Computed values

InGaN2 in R-3m, at 4 GPa by GFN1-xTB (tight binding) -> lowest optical phonon at the zone centre (negative if imaginary) 110.5 cm⁻¹
antifluorite diberyllium carbide, +2.4% biaxial strain in the (110) plane, other dimensions held by PBEsol -> lowest optical phonon at the zone centre (negative if imaginary) 559.8 cm⁻¹, mean electronic relative permittivity 7.141, long-wavelength refractive index (mean over directions) 2.672; vs experimental value: unstrained Be2C (Fm-3m): refractive index 2.635
marcasite-type ruthenium diarsenide in Pnnm, orthorhombic, +0.8% biaxial strain in the (001) plane by MACE-MPA-0 (machine-learned potential) -> lowest optical phonon at the zone centre (negative if imaginary) 114.8 cm⁻¹
Li$_2$SnO$_2$ in P$\bar{3}$m1, trigonal by CHGNet 0.3.0 (machine-learned potential) -> lowest optical phonon at the zone centre (negative if imaginary) 122.3 cm⁻¹